First-principles data

At the PBEsol level, the (010) surface of PtNiSi2 (Pmc21) (5.8 Å film) shows a mean distance to the nearest neighbour of 2.299 Å, a distance between the film's outermost nuclei of 4.506 Å and a shortest distance between two atoms of 2.273 Å.

At the PBEsol level, the (110) surface of Pb3Se2Te (I4/mmm) (12.5 Å film) shows a mean distance to the nearest neighbour of 2.945 Å, a distance between the film's outermost nuclei of 9.835 Å and a shortest distance between two atoms of 2.863 Å.

At the LDA level, an orthorhombic Co2NiSi6(001) slab (Immm, no. 71) (slab thickness = 5.6 Å) shows a mean distance to the nearest neighbour of 2.268 Å, a distance between the film's outermost nuclei of 3.736 Å and a shortest distance between two atoms of 2.245 Å.

According to PBEsol, an orthorhombic AgCu3Pt2(010) slab (Amm2, no. 38) (slab thickness = 7.4 Å) has a mean distance to the nearest neighbour of 2.582 Å, a distance between the film's outermost nuclei of 5.872 Å and a shortest distance between two atoms of 2.526 Å.